According to HSE06 on r2SCAN geometries, an H atom (neighbours Zn at 1.63 Å (which has 3 O), Zn at 1.76 Å (4 O); nearest O at 2.37 and 2.42 Å) at interstitial H (charge 0; as H on metal; nearest metals Zn at 1.6 Å, Zn at 1.8 Å, Zn at 2.4 Å, Zn at 3.2 Å and Zn at 3.3 Å) in amorphous indium gallium zinc oxide with an atomic ratio of In:Ga:Zn = 5:1:6 (remark: a learned potential made the glass; the structure isn't a minimum in HSE06; this form is never the stable one in HSE06) has a ¹H Fermi contact hyperfine coupling of 392 MHz, a smallest-magnitude principal value of the ¹H hyperfine tensor of 390 MHz, an intermediate-magnitude principal value of the ¹H hyperfine tensor of 391 MHz and a principal hyperfine parameter A$_{ii}$ of ¹H (largest in magnitude) of 394 MHz.

According to r2SCAN meta-GGA, an H atom (neighbours Ga at 1.79 Å (which has 3 O), Ga at 2.16 Å (4 O); nearest O at 2.32 and 2.51 Å; H at 0.910 Å) at an O vacancy holding two H (charge +1; as H2; the missing O was bonded to 4 Ga; nearest metals Ga at 1.9 Å, Ga at 2.2 Å, Ga at 2.3 Å, Ga at 2.3 Å and Ga at 3.3 Å) in amorphous indium-gallium oxide (1:2 In:Ga) (remark: not checked against measurements; a learned potential made the glass; this form is never the stable one in HSE06) has a ¹H Fermi contact hyperfine coupling of 118 MHz, a smallest-magnitude principal value of the ¹H hyperfine tensor of 94.0 MHz, an intermediate-magnitude principal value of the ¹H hyperfine tensor of 97.0 MHz and a principal hyperfine parameter A$_{ii}$ of ¹H (largest in magnitude) of 162 MHz.